First-principles data

FeVO4 (P-1) / r2SCAN+U+rVV10 / electron DOS mass mde 12 m0 / Nc at 300 K 1.1e+21 cm⁻³ / energy offset of the next same-spin conduction band 0.01 eV / valence-band hole effective mass 3.8 m0 / mh* (DOS) 7.1 m0 / Nv at 300 K 4.8e+20 cm⁻³
hexagonal AlCuGd (P6̄2m, hexagonal) / r2SCAN / EFG tensor eigenvalue Vzz for Gd 3.76 ×10²¹ V/m² / quadrupole asymmetry parameter for gadolinium 0.56 / abs(CQ) for Gd 116 MHz / highest NQR transition frequency for Gd 60.7 MHz / EFG tensor eigenvalue Vzz for Al 0.76 ×10²¹ V/m² / quadrupole asymmetry parameter for aluminum 0.34